{"compound": "strontium magnesium tungsten oxide (Sr2MgWO6)", "space_group": "#225", "method": "r²SCAN", "crystallographic density D_x [g/cm^3]": 6.43, "cohesive energy per atom [eV per atom]": 6.04}
{"compound": "BaErAl3SiO3N4", "space_group": "#186", "method": "r²SCAN+rVV10", "crystallographic density D_x [g/cm^3]": 5.35, "ΔE vs. competing phases [meV per atom]": 19}
{"compound": "titanium chromium carbide (TiCrC2)", "space_group": "#194", "method": "r²SCAN", "crystallographic density D_x [g/cm^3]": 5.65, "ΔE vs. competing phases [meV per atom]": 60, "cohesive energy per atom [eV per atom]": 6.27, "total DOS at the Fermi energy [per eV per atom]": 0.08}
{"compound": "La-Cu-Ag compound La5CuAg4", "space_group": "#123", "method": "r²SCAN", "crystallographic density D_x [g/cm^3]": 7.30, "ΔE vs. competing phases [meV per atom]": 19, "cohesive energy per atom [eV per atom]": 3.73, "total DOS at the Fermi energy [per eV per atom]": 0.78}
{"compound": "Ir-Al compound Ir3Al", "space_group": "#44", "method": "r²SCAN", "crystallographic density D_x [g/cm^3]": 17.88, "ΔE vs. competing phases [meV per atom]": 95, "cohesive energy per atom [eV per atom]": 6.66, "total DOS at the Fermi energy [per eV per atom]": 0.67}
{"compound": "magnesium scandium iridium oxide (Mg8Sc15IrO32)", "space_group": "#166", "method": "r²SCAN0", "crystallographic density D_x [g/cm^3]": 3.98, "ΔE vs. competing phases [meV per atom]": 45}
{"compound": "barium cobalt oxide (Ba7Co6O19)", "space_group": "#12", "method": "r²SCAN", "crystallographic density D_x [g/cm^3]": 6.37, "ΔE vs. competing phases [meV per atom]": 43, "cohesive energy per atom [eV per atom]": 5.08}
{"compound": "Li2HgSiSe4", "space_group": "#121", "method": "r²SCAN+rVV10", "crystallographic density D_x [g/cm^3]": 4.92, "ΔE vs. competing phases [meV per atom]": -11, "cohesive energy per atom [eV per atom]": 3.27}
{"compound": "Ni10SnGeO8(BO3)4", "space_group": "#11", "method": "r²SCAN+U", "crystallographic density D_x [g/cm^3]": 5.55, "ΔE vs. competing phases [meV per atom]": 2}
{"compound": "SrZrGe2O7", "space_group": "#14", "method": "r²SCAN", "crystallographic density D_x [g/cm^3]": 4.62, "ΔE vs. competing phases [meV per atom]": 13, "cohesive energy per atom [eV per atom]": 5.85}
{"compound": "thallium niobium oxide (Tl4Nb4O13)", "space_group": "#160", "method": "r²SCAN+rVV10", "crystallographic density D_x [g/cm^3]": 7.79, "cohesive energy per atom [eV per atom]": 5.75, "total DOS at the Fermi energy [per eV per atom]": 0.036}
{"compound": "bismuth indium telluride (BiInTe)", "space_group": "#62", "method": "r²SCAN+rVV10", "crystallographic density D_x [g/cm^3]": 7.20, "ΔE vs. competing phases [meV per atom]": -13, "cohesive energy per atom [eV per atom]": 2.85}
{"compound": "MnAlSiO5", "space_group": "#62", "method": "r²SCAN+U", "crystallographic density D_x [g/cm^3]": 3.45, "ΔE vs. competing phases [meV per atom]": 31}
{"compound": "Ag3InBi2", "space_group": "Cmcm", "method": "r²SCAN+rVV10", "crystallographic density D_x [g/cm^3]": 9.76, "ΔE vs. competing phases [meV per atom]": 116, "cohesive energy per atom [eV per atom]": 2.80, "total DOS at the Fermi energy [per eV per atom]": 0.35}
{"compound": "KSmF4", "space_group": "Pnma", "method": "r²SCAN", "crystallographic density D_x [g/cm^3]": 5.05, "ΔE vs. competing phases [meV per atom]": -28}
{"compound": "sodium praseodymium oxide (NaPrO2)", "space_group": "#141", "method": "r²SCAN", "crystallographic density D_x [g/cm^3]": 5.11, "ΔE vs. competing phases [meV per atom]": -89}